First-principles data

Task: estimate the r2SCAN result for an O atom (neighbours Ga at 1.90 Å (which has 4 O), Zn at 2.14 Å (4 O), In at 2.18 Å (4 O), Zn at 2.22 Å (4 O); 2.51 Å from the defect) at an O vacancy (charge +2; the missing O was bonded to 1 Ga and 3 Zn; nearest metals Zn at 2.1 Å, Zn at 2.1 Å, Ga at 2.1 Å, Zn at 2.3 Å and Ga at 3.1 Å) in InGaZnO4 (amorphous) (remark: not checked against measurements; a learned potential made the glass; without the cell's charged background, about 0.2 eV higher per unit of positive charge; with the core hole its sign may differ).
Answer: initial-state O 1s core-level shift (CLS) from the mean O binding energy in the defect-free film 1.18 eV and initial-state O 1s core-level shift (CLS) from the same atom's binding energy in the pristine structure 0.91 eV